First-principles data

Compound, Space group, Method, Result, experiment
B3AlN3As, "Cm, no. 8", r2SCAN, ρ_calc 4.154 g/cm^3; nearest-neighbor distance averaged over all atoms 1.648 Å; a-axis length 9.781 Å; lattice parameter b 2.912 Å; cell length c 5.035 Å; conventional-cell β 100.5 °, -
CuZnSn2O6, "R3, no. 146", PBEsol, ρ_calc 6.777 g/cm^3; nearest-neighbor distance averaged over all atoms 2.037 Å; a-axis length 5.300 Å; cell length c 13.97 Å; mean Cu-site bond distance (CN = 6) 2.115 Å, -
Sb2Sc2Se3STe2, Cm, r²SCAN+D3(BJ), ρ_calc 5.182 g/cm^3; nearest-neighbor distance averaged over all atoms 2.677 Å; a-axis length 19.48 Å; lattice parameter b 3.935 Å; cell length c 7.199 Å; conventional-cell β 95.37 °, -
AgAuCuSbSe4, "I-4, no. 82", r2SCAN, ρ_calc 6.533 g/cm^3; nearest-neighbor distance averaged over all atoms 2.485 Å; a-axis length 5.762 Å; cell length c 12.34 Å; mean Ag–neighbor distance (4 nearest neighbors) 2.633 Å; mean Au–neighbor distance (4 nearest neighbors) 2.585 Å, -
Rb3KNa4S4, "I4mm, no. 107", r2SCAN, ρ_calc 2.611 g/cm^3; nearest-neighbor distance averaged over all atoms 2.973 Å; a-axis length 6.605 Å; cell length c 15.03 Å; mean K–neighbor distance (9 nearest neighbors) 3.464 Å; mean Rb–neighbor distance (9 nearest neighbors) 3.484 Å, -
ErCoSi, "P4/nmm, no. 129", PBEsol, ρ_calc 8.460 g/cm^3; nearest-neighbor distance averaged over all atoms 2.499 Å; a-axis length 3.887 Å; cell length c 6.605 Å; mean Er-site bond distance (CN = 8) 2.896 Å, -
K2BaCd2O4, "C2/m, no. 12", HSE06, ρ_calc 4.633 g/cm^3; nearest-neighbor distance averaged over all atoms 2.313 Å; a-axis length 12.71 Å; lattice parameter b 3.836 Å; cell length c 9.301 Å; conventional-cell β 127.1 °, -
SrCu2Ge, "R-3m, no. 166", r2SCAN, ρ_calc 5.878 g/cm^3; nearest-neighbor distance averaged over all atoms 2.602 Å; a-axis length 4.218 Å; cell length c 15.81 Å; mean Ge-site bond distance (CN = 6) 2.464 Å, -
LiFeF6, P312, HSE06, ρ_calc 3.184 g/cm^3; nearest-neighbor distance averaged over all atoms 1.788 Å; a-axis length 4.848 Å; cell length c 4.530 Å; mean Fe-site bond distance (CN = 6) 1.742 Å, -
Mg2CdSc6Hg3, Cmmm, r2SCAN, ρ_calc 6.533 g/cm^3; nearest-neighbor distance averaged over all atoms 3.028 Å; a-axis length 5.039 Å; lattice parameter b 15.14 Å; cell length c 6.880 Å; mean Hg-site bond distance (CN = 8) 3.031 Å, -
NaTe, "C2/m, no. 12", HSE06, ρ_calc 4.067 g/cm^3; nearest-neighbor distance averaged over all atoms 2.991 Å; a-axis length 6.619 Å; lattice parameter b 6.379 Å; cell length c 6.502 Å; conventional-cell β 116.4 °, -
H2AlBr5, "P1, no. 1", r²SCAN+D3(BJ), ρ_calc 3.240 g/cm^3; nearest-neighbor distance averaged over all atoms 1.837 Å; a-axis length 5.432 Å; lattice parameter b 6.804 Å; cell length c 6.885 Å; mean Al-site bond distance (CN = 4) 2.325 Å, -
SrCu2SiS4, "I-42m, no. 121", r2SCAN, ρ_calc 3.902 g/cm^3; nearest-neighbor distance averaged over all atoms 2.294 Å; a-axis length 6.208 Å; cell length c 8.194 Å; mean Sr-site bond distance (CN = 4) 2.954 Å, SrCu2SiS4 (trigonal): density 3.825 g/cm³ (from X-ray cell)
Ca6Se4S, "C2, no. 5", HSE06, ρ_calc 3.230 g/cm^3; nearest-neighbor distance averaged over all atoms 2.902 Å; a-axis length 7.174 Å; lattice parameter b 12.45 Å; cell length c 7.178 Å; conventional-cell β 109.3 °, -
ZnAl5, "P-1, no. 2", PBEsol, ρ_calc 3.483 g/cm^3; nearest-neighbor distance averaged over all atoms 2.790 Å; a-axis length 2.821 Å; lattice parameter b 4.877 Å; cell length c 7.439 Å; mean Zn-site bond distance (CN = 12) 2.818 Å, -
Mo2Ru3, "I4/mmm, no. 139", r2SCAN, ρ_calc 11.12 g/cm^3; nearest-neighbor distance averaged over all atoms 2.583 Å; a-axis length 3.160 Å; cell length c 14.82 Å; mean Mo-site bond distance (CN = 8) 2.651 Å, -
RbKLiTiOF5, "Imm2, no. 44", HSE06, ρ_calc 3.485 g/cm^3; nearest-neighbor distance averaged over all atoms 2.081 Å; a-axis length 5.845 Å; lattice parameter b 5.864 Å; cell length c 8.074 Å; mean Li-site bond distance (CN = 6) 2.181 Å, -
VW2TiSi8, "P4/mmm, no. 123", r2SCAN, ρ_calc 7.175 g/cm^3; nearest-neighbor distance averaged over all atoms 2.573 Å; a-axis length 3.179 Å; cell length c 15.82 Å; mean Ti-site bond distance (CN = 10) 2.658 Å, -
Cd3HgSeTe3, "R3m, no. 160", r2SCAN, ρ_calc 6.158 g/cm^3; nearest-neighbor distance averaged over all atoms 2.776 Å; a-axis length 4.570 Å; cell length c 44.70 Å; mean Hg-site bond distance (CN = 4) 2.787 Å, -
GaB2, "P6/mmm, no. 191", PBEsol, ρ_calc 5.448 g/cm^3; nearest-neighbor distance averaged over all atoms 1.998 Å; a-axis length 3.056 Å; cell length c 3.442 Å; mean Ga-site bond distance (CN = 12) 2.465 Å, -
MgSn2ZnTe4, C2/m, r2SCAN, ρ_calc 6.070 g/cm^3; nearest-neighbor distance averaged over all atoms 2.988 Å; a-axis length 14.38 Å; lattice parameter b 4.304 Å; cell length c 7.509 Å; conventional-cell β 99.53 °, -
Pt4AlGa3Ge4, "P-43m, no. 215", r2SCAN, ρ_calc 10.27 g/cm^3; nearest-neighbor distance averaged over all atoms 2.568 Å; a-axis length 5.957 Å; mean Al–neighbor distance (4 nearest neighbors) 2.545 Å; mean Ga–neighbor distance (4 nearest neighbors) 2.591 Å, -
Na3YP2O8, "C2/m, no. 12", r2SCAN, ρ_calc 3.325 g/cm^3; nearest-neighbor distance averaged over all atoms 1.747 Å; a-axis length 8.829 Å; lattice parameter b 5.598 Å; cell length c 7.029 Å; conventional-cell β 90.31 °, -
R-diniobium pentoxide, "C2/m, no. 12", rVV10, ρ_calc 4.375 g/cm^3; nearest-neighbor distance averaged over all atoms 1.876 Å; a-axis length 13.06 Å; lattice parameter b 3.855 Å; cell length c 4.009 Å; conventional-cell β 90.67 °, Nb2O5 (phase not stated): density 4.47 g/cm³ (given as specific gravity)